Q: What does r²SCAN give for In<sub>2</sub>O(PO<sub>4</sub>) in #2?
A: The mean longitudinal polar phonon is 54 meV.

Q: What does r²SCAN+rVV10 and r²SCAN give for Dy2CdS4 in Fd-3m?
A: The mean longitudinal polar phonon is 36 meV.